With DFT (LDA), we obtain for In1 Rb2 S4 Sc1 (space group P-3m1) a V/N of 23.2 Å3/atom.
Calculations on Cs3SeO4H (space group P-43m) with DFT-r2SCAN yield an a-axis length of 6.112 angstrom, a density ρ of 3.948 g cm⁻³ and an avg. NN distance r_NN of 2.276 angstrom.